fluorinated alpha-Al₂O₃(0001), 10.2 F/nm², ligand transfer F* + SnCl4 → Cl* + SnFCl3, which hands Cl to a top Al atom (originally bonded to 2 O and 2 F), 1.37 nm² surface cell / rev-vdW-DF2//r2SCAN+rVV10 (remark: not checked against measurements; the starting site has a lower form) / E_ads before reaction (negative = bound) -0.51 eV / energy of the separated products relative to the separated reactants 0.54 eV / reaction energy from the separated reactants to the adsorbed products, before desorption -0.33 eV / desorption energy (E_des) of the gas-phase product 0.86 eV
Si₀.₅Ge₀.₅(100)-(2×1) with one F per dimer atom, etch step F2(g) → F (on a further Ge) + F (on a further Si), with the surface's Ge-Si parted (the first reaction of F2 near the Si-Ge back bond of (*Ge)SiF3; once the site has reacted with 2 F2), near the site: one Ge atom starts bonded to Si at 2.36, Ge at 2.43, Ge at 2.44, Ge at 2.45 Å, 1.22 nm² cell / rev-vdW-DF2//r2SCAN+rVV10 (remark: not checked against measurements; one random arrangement of the alloy) / E_ads before reaction (negative = bound) -0.09 eV / energy of reaction, separated reactants to product -7.17 eV
GaN(0001), 3/4 OH- and 1/4 H₂O-terminated at the surface Ga atoms, reaction O-H* + ZnEt2 → O-ZnEt* + C2H6 (first ligand exchange), 1.05 nm² surface cell / RPBE//r2SCAN+rVV10 (remark: not checked against measurements; the polar slab has an unscreened field) / E_ads before reaction (negative = bound) 0.74 eV
unpassivated Ge(100) p(2×2) surface with buckled dimers, reaction SiCl4 → SiCl3* + Cl* (dissociative adsorption), 1.28 nm² surface cell / r2SCAN+rVV10 (remark: not checked against measurements) / E_ads before reaction (negative = bound) -0.44 eV / product energy referenced to the separated reactants -1.54 eV / E_rxn at the most stable site found (product vs. separated reactants) -1.75 eV
α-cristobalite SiO₂(101) with 4.9 F atoms per nm², ligand transfer F* + SnCl4 → Cl* + SnFCl3, which hands Cl to a top Si atom (originally bonded to 3 O and 1 F), 1.63 nm² surface cell / RPBE//r2SCAN+rVV10 (remark: not checked against measurements) / E_ads before reaction (negative = bound) 0.24 eV / energy of the separated products relative to the separated reactants 0.82 eV / reaction energy from the separated reactants to the adsorbed products, before desorption 1.11 eV / desorption energy (E_des) of the gas-phase product -0.28 eV
(110) surface of CuCl, ligand transfer Cl* + SiI(CH3)3 → I* + SiCl(CH3)3, which hands I to a top Cu atom (originally bonded to 3 Cl), 1.60 nm² surface cell / rev-vdW-DF2//r2SCAN+rVV10 (remark: not checked against measurements; the whole slab distorted, so it may not be the real surface) / E_ads before reaction (negative = bound) -0.62 eV / energy of the separated products relative to the separated reactants -0.37 eV / reaction energy from the separated reactants to the adsorbed products, before desorption -0.63 eV / desorption energy (E_des) of the gas-phase product 0.26 eV / overall reaction energy for the lowest-energy surface structure found, separated reactants to separated products -0.67 eV
GaN(101̄0) surface without adsorbates, reaction NH3(g) → NH2* + H* (dissociative adsorption; NH2 goes to the B atom and H to the N atom) at two bonded surface atoms (bare B and bare N), 1.32 nm² surface cell / ωB97M-V//r2SCAN+rVV10 (remark: not checked against measurements; the adsorbed state is at another site) / E_ads before reaction (negative = bound) -1.71 eV
InAs(110) surface without adsorbates, reaction SiH4(g) → SiH3* + H* (dissociative adsorption; SiH3 goes to the As atom and H to the In atom) at two bonded surface atoms (bare In and bare As), 1.57 nm² surface cell / ωB97M-V//r2SCAN+rVV10 (remark: not checked against measurements) / E_ads before reaction (negative = bound) -0.38 eV / product energy referenced to the separated reactants 0.67 eV / E_rxn at the most stable site found (product vs. separated reactants) -0.52 eV
bare MgO(100), etch step NF3(g) → F (on 1 Mg) + NF2 (on 3 Mg and 1 O), with the surface's O-Mg and Mg-O parted (NF3 breaking its N-F bond), 1.41 nm² cell / rev-vdW-DF2//r2SCAN+rVV10 (remark: not checked against measurements) / adsorption energy E_ads before reaction (negative = exothermic) -0.23 eV / relative energy of the product (separated reactants = 0) -0.73 eV
clean GaAs(001)-c(4×4)β, reaction NH3(g) → NH2* + H* (dissociative adsorption) at the two atoms of one dimer (bare As and bare As), the dimer is the middle one of its block, 1.28 nm² cell / RPBE//r2SCAN+rVV10 (remark: not checked against measurements) / E_ads before reaction (negative = bound) 0.02 eV
bare rutile TiO₂(110), reaction N2H4 → NHNH2* + H* (dissociative adsorption), 1.15 nm² surface cell / rev-vdW-DF2//r2SCAN+rVV10 (remark: not checked against measurements; sensitive to the slab's thickness) / E_ads before reaction (negative = bound) -1.78 eV / product energy referenced to the separated reactants -1.27 eV
Si(100)-(2×1), with one Cl on each dimer atom, etch step (*Si)2SiCl2 + Br(g) → (*Si)SiBrCl2 + *Si• (Br• breaking the Si-Si back bond; once the site has reacted with 1 Cl2), 1.18 nm² cell / r2SCAN+rVV10 (remark: not checked against measurements; includes the strain of a crowded layer; without the halogen atom's spin-orbit coupling) / E_ads before reaction (negative = bound) -0.29 eV
HfF4(100), ligand transfer F* + SiCl4 → Cl* + SiFCl3, which hands Cl to a top Hf atom (originally bonded to 6 F; already with 1 Cl in place of as many F), 1.52 nm² cell / r2SCAN+rVV10 (remark: not checked against measurements) / E_ads before reaction (negative = bound) -0.59 eV / energy of the separated products relative to the separated reactants -0.01 eV / reaction energy from the separated reactants to the adsorbed products, before desorption -0.53 eV / desorption energy (E_des) of the gas-phase product 0.52 eV
Cu(111) surface, no adsorbates or surface termination groups, reaction TaCl5 → TaCl4* + Cl* (dissociative adsorption), 0.88 nm² surface cell / rev-vdW-DF2//r2SCAN+rVV10 (remark: not checked against measurements) / E_ads before reaction (negative = bound) -0.99 eV / product energy referenced to the separated reactants -1.12 eV / E_rxn at the most stable site found (product vs. separated reactants) -1.30 eV
β-Si3N4(0001) with 6.0 NH2 and 6.0 NH per nm², reaction N-H* + HfBr4 → N-HfBr3* + HBr (first ligand exchange), 1.50 nm² cell / ωB97M-V//r2SCAN+rVV10 (remark: not checked against measurements) / E_ads before reaction (negative = bound) -1.34 eV
(0001) surface of LaF₃, ligand transfer F* + AlCl(CH3)2 → CH3* + AlFCl(CH3), which hands CH3 to a top La atom (originally bonded to 9 F; already with 1 CH3 in place of as many F), 1.33 nm² surface cell / rev-vdW-DF2//r2SCAN+rVV10 (remark: not checked against measurements) / E_ads before reaction (negative = bound) -1.57 eV / reaction energy from the separated reactants to the adsorbed products, before desorption -0.03 eV
hexacoordinate site on the (100) face of ScF₃, ligand transfer F* + HCl → Cl* + HF, which hands Cl to a top Sc atom (originally bonded to 6 F), 1.62 nm² surface cell / ωB97M-V//r2SCAN+rVV10 (remark: not checked against measurements) / E_ads before reaction (negative = bound) -0.41 eV / energy of the separated products relative to the separated reactants 0.15 eV / reaction energy from the separated reactants to the adsorbed products, before desorption -1.06 eV / desorption energy (E_des) of the gas-phase product 1.21 eV / overall reaction energy for the lowest-energy surface structure found, separated reactants to separated products -0.02 eV
sphalerite-type ZnS(110), clean surface, etch step Cl2(g) → Cl (on 1 S) + Cl (on 1 Zn) (Cl2 breaking its Cl-Cl bond), 1.22 nm² surface cell / HSE06-D3(BJ)//r2SCAN+rVV10 (remark: not checked against measurements) / E_ads before reaction (negative = bound) -0.42 eV / energy of reaction, separated reactants to product -0.85 eV
GaF₃(011̄2) surface at its five-coordinated site, ligand transfer F* + SiCl4 → Cl* + SiFCl3, which hands Cl to a top Ga atom (originally bonded to 5 F; already with 2 Cl in place of as many F), 2.01 nm² surface cell / rev-vdW-DF2//r2SCAN+rVV10 (remark: not checked against measurements) / E_ads before reaction (negative = bound) -0.55 eV
hydroxylated monoclinic HfO₂(1̄11) surface with terminal and bridging OH densities of 2.3 and 2.3 nm⁻², respectively, reaction O-Ti(OiPr)3* + H2O → O-Ti(OH)(OiPr)2* + iPrOH (co-reactant's ligand exchange; following O-H* + Ti(OiPr)4 → O-Ti(OiPr)3* + iPrOH; the grafted Ti is bonded to two O of the surface), 1.31 nm² surface cell / HSE06-D3(BJ)//r2SCAN+rVV10 (remark: not checked against measurements) / E_ads before reaction (negative = bound) -1.21 eV / reaction energy with both reactants and products at infinite separation 0.32 eV / reaction energy from separated reactants to adsorbed products, before desorption 0.31 eV / E_des of the gaseous product 0.01 eV
H-covered AlN(0001), reaction InCH3(g) + H* → InH(CH3)* (insertion in a surface bond) at a surface Al atom, H on three top atoms in four, 1.00 nm² cell / r2SCAN+rVV10 (remark: not checked against measurements) / E_ads before reaction (negative = bound) -2.74 eV
diamond(100)-(2×1), with one F on each dimer atom, etch step (*C)2(*CF)CF + F(g) → (*C)(*CF)CF2 + *C• (F• breaking the C-C back bond), 1.01 nm² cell / HSE06-D3(BJ)//r2SCAN+rVV10 with a CCSD(T) cluster correction (remark: not checked against measurements) / E_ads before reaction (negative = bound) -0.01 eV / energy of reaction, separated reactants to product 2.10 eV
bare TiN(100) surface, reaction Ti(OiPr)4 → Ti(OiPr)3* + OiPr* (dissociative adsorption), 1.16 nm² surface cell / RPBE//r2SCAN+rVV10 (remark: not checked against measurements) / E_ads before reaction (negative = bound) 0.03 eV
monolayer WSe2, etch step ClF3(g) → ClF2 (near the surface, with no covalent bond to it) + F (on 1 Se), where the ClF2 is held as an anion (ClF3 breaking its Cl-F bond), 1.51 nm² surface cell / rev-vdW-DF2//r2SCAN+rVV10 (remark: not checked against measurements) / adsorption energy E_ads before reaction (negative = exothermic) -0.51 eV / relative energy of the product (separated reactants = 0) -0.73 eV